zinc-blende indium arsenide (space group No. 216), Se$_{\mathrm{As}}$, charge state +1 by HSE06 → distance from Se to In (the 4 nearest In) 2.76 Å, stretching force constant between Se and In (the 4 nearest In) 2.5 eV/Å²
bixbyite In2O3 (space group Ia-3), Se on O's site, neutral by r2SCAN → distance from Se to In (the nearest In) 2.42 Å, stretching force constant between Se and In (the nearest In) 12.0 eV/Å², distance from Se to In (the 2nd to 3rd nearest In) 2.50 Å, stretching force constant between Se and In (the 2nd to 3rd nearest In) 8.4 eV/Å², distance from Se to In (the 4th nearest In) 2.58 Å, stretching force constant between Se and In (the 4th nearest In) 6.3 eV/Å²